When Rb2Mg2AsBi (space group P4mm, #99) is calculated with DFT (PBEsol) (remark: doubtful), the lowest Γ-point phonon frequency excluding acoustic modes (imaginary reported as negative) is 59.26 cm-1, the average ε∞ is 9.542, the directionally averaged lattice thermal conductivity κL at room temperature is 1.897 W/(m K), the κL perpendicular to c at room temperature is 2.480 W/(m K), the κph ∥ c at room temperature is 0.732 W/(m K) and the κl,avg (300 K, no isotope scattering) is 1.919 W/(m K).
When InAuSn (space group F-43m, #216) is calculated with r2SCAN+rVV10, the electronic DOS in a window of about ±0.2 eV centered on the Fermi energy is 0.311 states/eV per atom and the ⟨vF⟩ is 11.32 10⁵ m/s.
We ran Stillinger-Weber (force field) on Hg6S5Te (space group P3m1) and found that its Hill shear modulus is 20.81 GPa, its Young's modulus E in the Hill approximation is 56.26 GPa, its second-order elastic constant C11 is 91.08 GPa, its second-order elastic constant C12 is 50.61 GPa, its second-order elastic constant C13 is 46.83 GPa and its second-order elastic constant C33 is 98.28 GPa.
We ran DD-RSH-CAM on Cs3SeO4F (space group P-43m, #215) (on the lattice of Cs3TeO4F) and found that its calculated Eg^dir is 9.001 eV.